- MgIr<sub>2</sub>In [Fm-3m]: DFT (LDA) energy of formation -0.27 eV per atom